* LaNb₂O₇Rb (Imma, No. 74), mobile holes (h⁺): r2SCAN+SOC (remark: The holes are so heavy that they may hop rather than move in bands, which the calculation assumes) maximum PF/τ at 300 K 8.1 ×10¹⁰ W/(m K² s), maximum PF/τ at 600 K 12 ×10¹⁰ W/(m K² s), maximum PF/τ at 900 K 15 ×10¹⁰ W/(m K² s)
* PbFCl-type FHoS, mobile holes (h⁺): r2SCAN+SOC maximum PF/τ at 300 K 7.3 ×10¹⁰ W/(m K² s), maximum PF/τ at 600 K 24 ×10¹⁰ W/(m K² s), maximum PF/τ at 900 K 47 ×10¹⁰ W/(m K² s)
* MgBe2As2 (P-3m1), holes: HSE06+SOC maximum PF/τ at 300 K 4.6 ×10¹⁰ W/(m K² s), maximum PF/τ at 600 K 17 ×10¹⁰ W/(m K² s), maximum PF/τ at 900 K 36 ×10¹⁰ W/(m K² s)
* BaFS (C2/m, No. 12), free carriers (electrons): r2SCAN+SOC maximum PF/τ at 300 K 12 ×10¹⁰ W/(m K² s), maximum PF/τ at 600 K 20 ×10¹⁰ W/(m K² s), maximum PF/τ at 900 K 20 ×10¹⁰ W/(m K² s)
* MgSe₄SnZn (I-4, No. 82), free carriers (electrons): r2SCAN+SOC maximum PF/τ at 300 K 4.8 ×10¹⁰ W/(m K² s), maximum PF/τ at 600 K 14 ×10¹⁰ W/(m K² s), maximum PF/τ at 900 K 24 ×10¹⁰ W/(m K² s)
* Al₂As₄Ba₂Sr (C2/m, No. 12), mobile holes (h⁺): r2SCAN+SOC (remark: The undoped crystal's own electrons and holes change the coefficient by 10 μV/K or more up to 10¹⁸ per cm³ at 600 K and up to 10¹⁹ at 900 K, and the second set's often at heavier doping and lower temperature too. Those values, of which some even have their sign reversed, hang on the gap, and on giving electrons and holes the same relaxation time. r2SCAN usually makes a gap too narrow. HSE06 gives these bands a gap of 0.76 eV) maximum PF/τ at 300 K 9.9 ×10¹⁰ W/(m K² s), maximum PF/τ at 600 K 23 ×10¹⁰ W/(m K² s), maximum PF/τ at 900 K 34 ×10¹⁰ W/(m K² s)
* BaO₄SrTi (I4mm, No. 107), mobile holes (h⁺): r2SCAN+SOC maximum PF/τ at 300 K 29 ×10¹⁰ W/(m K² s), maximum PF/τ at 600 K 45 ×10¹⁰ W/(m K² s), maximum PF/τ at 900 K 48 ×10¹⁰ W/(m K² s)
* Ba₅SSe₄ (Immm, No. 71), free carriers (electrons): r2SCAN+SOC maximum PF/τ at 300 K 9.7 ×10¹⁰ W/(m K² s), maximum PF/τ at 600 K 28 ×10¹⁰ W/(m K² s), maximum PF/τ at 900 K 51 ×10¹⁰ W/(m K² s)
* thortveitite-type cadmium pyrovanadate, free carriers (electrons): HSE06+SOC maximum PF/τ at 300 K 12 ×10¹⁰ W/(m K² s), maximum PF/τ at 600 K 28 ×10¹⁰ W/(m K² s), maximum PF/τ at 900 K 35 ×10¹⁰ W/(m K² s)
* GeP₄SiZn₂ (I-4, No. 82), free carriers (electrons): r2SCAN+SOC maximum PF/τ at 300 K 8.8 ×10¹⁰ W/(m K² s), maximum PF/τ at 600 K 31 ×10¹⁰ W/(m K² s), maximum PF/τ at 900 K 60 ×10¹⁰ W/(m K² s)
* CuFSeSr (P4/nmm, No. 129), free carriers (electrons): HSE06+SOC maximum PF/τ at 300 K 2.2 ×10¹⁰ W/(m K² s), maximum PF/τ at 600 K 5.9 ×10¹⁰ W/(m K² s), maximum PF/τ at 900 K 10 ×10¹⁰ W/(m K² s)
* C₅H₅Cs (cyclopentadienylcesium) (Pnma, No. 62), free carriers (electrons): HSE06+SOC maximum PF/τ at 300 K 11 ×10¹⁰ W/(m K² s), maximum PF/τ at 600 K 30 ×10¹⁰ W/(m K² s), maximum PF/τ at 900 K 44 ×10¹⁰ W/(m K² s)
* Ag₂CuPTe₄ (I-4, No. 82), mobile holes (h⁺): r2SCAN+SOC (remark: The undoped crystal's own electrons and holes change the coefficient by 10 μV/K or more up to 10¹⁹ per cm³ at 300 K, up to 10²⁰ at 600 K and up to 10²⁰ at 900 K, and the second set's often at heavier doping and lower temperature too. Those values hang on the overlap, and on giving electrons and holes the same relaxation time. r2SCAN can close a real gap. HSE06 gives these bands a gap of 0.37 eV) maximum PF/τ at 300 K 6.8 ×10¹⁰ W/(m K² s), maximum PF/τ at 600 K 23 ×10¹⁰ W/(m K² s), maximum PF/τ at 900 K 39 ×10¹⁰ W/(m K² s)
* BaO₂Sr (P4/mmm, No. 123), mobile holes (h⁺): r2SCAN+SOC maximum PF/τ at 300 K 13 ×10¹⁰ W/(m K² s), maximum PF/τ at 600 K 44 ×10¹⁰ W/(m K² s), maximum PF/τ at 900 K 84 ×10¹⁰ W/(m K² s)
* Cu₂Se₃Te (Cc, No. 9), free carriers (electrons): r2SCAN+SOC (remark: The undoped crystal's own electrons and holes change the coefficient by 10 μV/K or more up to 10¹⁹ per cm³ at 600 K and up to 10²⁰ at 900 K, and the second set's often at heavier doping and lower temperature too. Those values hang on the gap, and on giving electrons and holes the same relaxation time. r2SCAN usually makes a gap too narrow. HSE06 gives these bands a gap of 0.97 eV) maximum PF/τ at 300 K 6.9 ×10¹⁰ W/(m K² s), maximum PF/τ at 600 K 18 ×10¹⁰ W/(m K² s), maximum PF/τ at 900 K 26 ×10¹⁰ W/(m K² s)
* AlF₇Na₂Zn weberite, mobile holes (h⁺): HSE06+SOC maximum PF/τ at 300 K 9.4 ×10¹⁰ W/(m K² s), maximum PF/τ at 600 K 17 ×10¹⁰ W/(m K² s), maximum PF/τ at 900 K 19 ×10¹⁰ W/(m K² s)